DFT results

formula  case  theory  Ge–F bond length (avg.) [Å]  mean Ge–OH bond distance [Å]  number of hydrogen bonds donated to outer-sphere water molecules  n$_{HB}$ accepted from outer-shell waters
[GeF$_2$(OH)$_4$]²⁻ dissolved in water  octahedral, singlet  B3LYP-D4/C-PCM with 12 explicit outer waters  1.888  1.895  4  9
aqueous [GeF3(OH)3]²⁻  octahedral, singlet  B3LYP-D4/C-PCM with 12 explicit outer waters  1.880  1.874  3  8